Zr4O11H6 (space group C2, no. 5) by r²SCAN → net magnetic moment 0.00 μB/atom
orthorhombic strontium monouranate (102) by r²SCAN → surface energy 0.75 J/m2
LaYN2 (space group Pna21, no. 33) by HSE06 → theoretical band gap 2.89 eV
Mg25Al2O28 (space group R-3m, no. 166) by r²SCAN → theoretical band gap 5.42 eV
Ba24N7HF24 (space group Cm) by r²SCANh → formation energy -2.87 eV/atom
Pr7In3O2 (space group Cmmm) by r²SCAN → bulk modulus 66 GPa
diselenium pentoxide (space group P21/c, no. 14) by G0W0 with spin-orbit coupling → theoretical band gap 5.74 eV
Tl2Sc2Hf2N3 (space group P-3m1, no. 164), NM calculation by r²SCAN → volume 15.6 Å³/atom
TiTc2Si6 (space group Fmmm) by r²SCAN → formation energy -0.48 eV/atom
Ga2GeTe2 (space group P-3m1), (01-14) surface by r²SCAN+rVV10 → surface energy 0.68 J/m2
MnCr2O6 (space group P42/mnm, no. 136) by r²SCAN → volume 9.3 Å³/atom
CaCdZnAs2 (space group P3m1, no. 156) by r²SCAN → formation energy -0.74 eV/atom